DFT results

When a nanosheet of BN (P-6m2, hexagonal) (2-layer stack) is calculated with rVV10, the mean nearest-neighbor separation is 1.454 Å, the vertical distance between the top and bottom atoms is 3.354 Å and the average layer spacing d_avg is 3.353 Å.
We ran MACE-MPA-0 (machine-learned potential) on a Cu-on-Ni substitution (CuNi) in Nb4NiSi (P4/mcc, tetragonal) (1-in-4 replacement) and found that its substitution energy is 0.9 eV.
When a (110) slab of CdO (~8 Å thick, outermost Cd replaced by Mg) is calculated with DFT (PBEsol), the mean nearest-neighbor separation is 2.159 Å, the vertical distance between the top and bottom atoms is 6.348 Å and the nearest-neighbour separation between a substitutional atom and the host film is 2.021 Å.
When the neutral Ni vacancy (VNi) in ilmenite NiTiO3 (40 atoms per supercell) is calculated with vdW-DF-cx+U (remark: not the ground state), the net μ_spin per cell is 12 μB and the maximum site-projected spin moment is 1.691 μB.
We ran DFT (PBEsol) on ordered AlP0.5As0.5 (11-20) (P3m1, trigonal) (film thickness 4.0 Å) and found that its VBM depth below vacuum is 5.8 eV.
When the (100) surface of InGaAlAs3 (Imm2) (8.2 Å film) is calculated with DFT (PBEsol), the mean nearest-neighbor separation is 2.477 Å, the z_max − z_min of the slab's atomic positions is 6.782 Å and the shortest interatomic distance d_min is 2.424 Å.
When Y2HfGeO7 (010) (Cm, monoclinic) (film thickness 13.9 Å) is calculated with HSE06@PBE, the electron affinity χ is 1.6 eV.
We ran DFT (PBEsol) on a (100) slab of TaWGe2Si2 (approximately 8 Å thick, indexed in the ordered unit cell, with Sn on the outermost Ge sites) and found that its computed VBM–CBM gap is 0.0 eV.
When ordered W0.5Mo0.5O3 (P4cc, tetragonal) is calculated with optB88-vdW, the computed widest band gap in the vicinity of the Fermi level is 0.673 eV and the computed gap between the highest occupied and lowest unoccupied levels is 0.673 eV.
We ran DFT (PBE) on PtAs2 (10-11) (P-3m1, trigonal) (film thickness 15.7 Å) and found that its electronic density of states near the Fermi level (within about 0.2 eV) is 0.476 states/eV per atom.
We ran DFT (PBEsol) on HfO2 (100) (Pca21, orthorhombic) (film thickness 5.2 Å) and found that its electron affinity χ is 3.3 eV. As measured, HfO2 (phase not stated) has an electron affinity of 2.7 eV.
We ran DFT (PBEsol) on the neutral La vacancy (VLa) in RbLaS2 (R-3m, rhombohedral) (28 atoms per supercell, pure elements as reference) and found that its E_f is 10.2 eV.
We ran WC on AlGaB2N4 (Amm2) and found that its harmonic mean of the directional hole effective masses is 0.625 m0.
We ran DFT-LDA on a nanosheet of CrPCl (P3m1, trigonal) (4-layer stack) and found that its cleavage energy Ecl is 0.5 J m-2.
We ran PET-OMat-S (machine-learned potential) on MgSiN2 (11-20) (R3m, rhombohedral) (film thickness 7.7 Å) and found that its γ_surf is 1.0 J m-2.
We ran PET-OMat-S (machine-learned potential) on CeIr2Si2 (I4/mmm, tetragonal) and found that its formation energy is -1.0 eV/atom.
When a neutral native Si interstitial (Si(i)) in fluorite-type CoSi2 (supercell size: 24 atoms, chemical potential limit: Co-rich) is calculated with DFT-LDA, the E_f is 3.0 eV.
When a nanosheet of WSSe (P-3m1, trigonal) (2-layer stack) is calculated with PBE+D3(BJ), the harmonic mean of the directional hole effective masses is 0.721 m0.
When TiCd (100) (P4/nmm, tetragonal) (film thickness 8.6 Å) is calculated with r2SCAN meta-GGA (remark: doubtful: it includes the strain energy of another functional's geometry), the γ_surf is 1.3 J m-2.
When ordered VAl0.5Ga0.5O3 (R3, rhombohedral) is calculated with SevenNet-0 (machine-learned potential), the transverse acoustic velocity vT in polycrystalline form is 3.076 km/s and the Debye temperature from elastic constants is 479.7 K.
When the (100) surface of TaNbP2 (Imm2) (6.7 Å film) is calculated with DFT (PBE), the mean nearest-neighbor separation is 2.465 Å, the z_max − z_min of the slab's atomic positions is 5.277 Å and the shortest interatomic distance d_min is 2.396 Å.
When a nanosheet of InGa2Se2S (Cm, monoclinic) (2-layer stack) is calculated with PBE0@PBE (remark: doubtful), the VBM depth below vacuum is 6.4 eV.
When BCT-ZnO (100) (film thickness 5.6 Å) is calculated with WC (remark: doubtful: it includes the strain energy of another functional's geometry), the γ_surf is 0.8 J m-2.
When the (010) surface of brookite (TiO2) (film thickness 4.6 Å) is calculated with DFT (PBEsol), the electron affinity χ is 4.7 eV. In experiments on TiO2 (phase not stated), the electron affinity is 4.1 eV.
We ran r2SCAN meta-GGA on a neutral native F interstitial (F(i)) in NaAuF4 (I4/mcm, tetragonal) (24 atoms per supercell) and found that its net μ_spin per cell is 1.001 μB and its maximum site-projected spin moment is 0.455 μB.
When BaMn2P2 (101) (I4/mmm, tetragonal) (film thickness 3.6 Å) is calculated with DFT (PBE), the electronic density of states near the Fermi level (within about 0.2 eV) is 0.813 states/eV per atom, the spin polarisation of the electronic states near the Fermi level is -56.66 % and the maximum site-projected spin moment is 3.236 μB.
When Au3Cu (P4/mmm, tetragonal) (biaxially strained by +1.5% in the (001) plane) is calculated with DFT (PBE), the a-axis lattice constant is 4.106 Å.
When GaAl2AsSb2 (P3m1) is calculated with r2SCAN meta-GGA, the harmonic mean of the directional hole effective masses is 0.134 m0.
When a nanosheet of α-PbO (2-layer stack) is calculated with HSE06@PBE, the computed VBM–CBM gap is 2.9 eV. As measured, bulk PbO (α-PbO litharge, tetragonal, P4/nmm) has a band gap of 1.92 eV.
When the (110) surface of PtInGa (F-43m) (8.7 Å film) is calculated with revPBE, the WF is 4.0 eV.
When Ge3C2 (Cm, monoclinic) is calculated with GFN1-xTB (tight binding) (remark: doubtful: it relaxed to a cell whose proportions differ from the given one's by over 8%), the computed VBM–CBM gap is 0.0 eV.
We ran HSE06 hybrid DFT on Cs2AgInBrCl5 (I4mm, tetragonal) and found that its computed VBM–CBM gap is 2.0 eV.